Q: What does r2SCANh give for CrAs2O7 (P1)?
A: The theoretical least direct gap is 1.39 eV and the density is 4.42 g/cm³.

Q: What does HSE06 hybrid DFT give for RaZrS3 (Cmc2_1)?
A: The theoretical least direct gap is 0.77 eV.

Task: estimate the HSEsol result for Li5Te2Cl (P3m1).
Answer: theoretical least direct gap 3.50 eV, density 3.05 g/cm³ and energy above competing phases 46 meV/atom

Q: What does HSE06 hybrid DFT give for ZnSnN2 (Pm)?
A: The theoretical least direct gap is 1.22 eV.

Q: What does r2SCANh give for BeAl2S4 (Pnma)?
A: The theoretical least direct gap is 3.61 eV, the density is 2.41 g/cm³ and the energy above competing phases is -13 meV/atom.

Task: estimate the r2SCAN+rVV10 result for GaAlTe3 (C2/m).
Answer: theoretical least direct gap 0.85 eV

Task: estimate the HSE06 hybrid DFT result for RbBi2F7 (P-3m1).
Answer: theoretical least direct gap 6.51 eV, density 6.72 g/cm³ and energy above competing phases 88 meV/atom

Task: estimate the r2SCAN meta-GGA result for SrSnN2 (R-3m).
Answer: theoretical least direct gap 1.52 eV

Task: estimate the r2SCAN+D4 result for Si2H6S (Pnn2).
Answer: theoretical least direct gap 4.66 eV

Q: What does HSE06 hybrid DFT give for KLiSb2O6 (P-31m)?
A: The theoretical least direct gap is 5.25 eV and the density is 4.21 g/cm³.

Task: estimate the HSE06 hybrid DFT result for Sr2TeBr2 (P-3m1).
Answer: theoretical least direct gap 4.09 eV

Task: estimate the HSE06 hybrid DFT result for C2N2S (Cmcm).
Answer: theoretical least direct gap 5.09 eV

Q: What does HSE06 hybrid DFT give for Rb2PtP2 (Cmcm)?
A: The theoretical least direct gap is 1.70 eV.

Task: estimate the HSE06 hybrid DFT result for Ga7Te8I5 (Pm).
Answer: theoretical least direct gap 0.97 eV

Q: What does r2SCAN meta-GGA give for monoclinic TcO2?
A: The theoretical least direct gap is 0.54 eV.

Q: What does HSE06 hybrid DFT give for KSrTiOsO6 (Fddd)?
A: The theoretical least direct gap is 1.84 eV and the density is 6.45 g/cm³.

Q: What does HSE06 hybrid DFT give for CaSiB2O6 (P1)?
A: The theoretical least direct gap is 7.10 eV, the density is 3.09 g/cm³ and the energy above competing phases is 90 meV/atom.

Task: estimate the r2SCAN+rVV10 result for Cs3Au3Sb2 (R-3m).
Answer: theoretical least direct gap 1.55 eV

Task: estimate the HSE06 hybrid DFT result for CsAu2Sb (Fd-3m).
Answer: theoretical least direct gap 1.65 eV

Q: What does HSE06 hybrid DFT give for LiScSi2O6 clinopyroxene (C2/c)?
A: The theoretical least direct gap is 7.20 eV.

Task: estimate the r2SCAN+U result for MoF4 (Fmmm).
Answer: theoretical least direct gap 1.57 eV

Task: estimate the HSE06 hybrid DFT result for NaAgBr2 (R-3m).
Answer: theoretical least direct gap 3.65 eV

Q: What does HSE06 hybrid DFT give for AgF3 (P6_122)?
A: The theoretical least direct gap is 2.30 eV.

Q: What does r2SCAN+rVV10 give for BiBO3 (R3)?
A: The theoretical least direct gap is 4.01 eV.